Computed values

non-crystalline InGaZnO₄, O atom (of a hydroxyl; neighbours Ga at 1.89 Å (which has 5 O), In at 2.08 Å (5 O); H at 1.013 Å; 1.01 Å from the defect) at interstitial H (charge +1; as a hydroxyl; nearest metals Ga at 2.5 Å, In at 2.6 Å, In at 2.7 Å, In at 2.9 Å and Ga at 2.9 Å), smeared by 1 eV, energy axis anchored to the peak position measured for ZnO
functional: r2SCAN with half a core hole
remark: not checked against measurements; a learned potential made the glass; includes a lasting rearrangement of the glass
peak cross-section of the O K-edge absorption (1st of 2 peaks): 0.91 Mb
peak cross-section of the O K-edge absorption (2nd of 2 peaks): 1.26 Mb